Computed values

Crystal	Symmetry	Theory	Near-Fermi-level density of states (DOS, window half-width ≈ 0.4 eV) [states/eV per atom]	Spin polarization P close to the Fermi level [%]	Highest spin magnetic moment among all atomic sites [μ_B]
Fe₂Co₅Si	Pbam	r2SCAN+rVV10	0.583	-39.91	2.985